First-principles data

We ran r2SCAN+rVV10 on Ac2GaN3 (space group Cmcm) and found that its mean atomic volume is 16.5 A^3/atom.
When Al₂Ti₃N₂ (space group R-3m, #166) is calculated with r2SCAN+rVV10, the ρ_calc is 4.24 g/cm³, the ΔE vs. competing phases is 90 meV per atom, the cohesive energy (E_coh) is 5.85 eV atom⁻¹ and the density of states at the Fermi level is 0.56 per eV per atom.